## InGaS2, atomically thin sheet, on the lattice of InGaSe2
PBE+SOC results
remark: doubtful
ionization potential (IP): 6.1 eV

## beta-Ga2O3 [C2/m], +1% uniaxial strain along [010]
PBEsol results
total energy per atom referenced to zero strain: 0.834 meV per atom
tension-positive uniaxial stress: 2.502 GPa

## WMo7 [P2/m, monoclinic]
PET-OMat-S (machine-learned potential) results
G_Hill: 115.0 GPa
E_VRH: 299.5 GPa

## HfTiSi2 [P21/m, monoclinic], +1% uniaxial strain along [010]
LDA results
unit-cell edge length a: 5.061 Å
lattice constant b: 3.697 Å
cell parameter along the c axis: 6.602 Å
crystal density: 7.599 g/cm^3
nearest-neighbor distance averaged over all atoms: 2.509 Å
shortest Hf–X distance (X in the first shell): 2.613 Å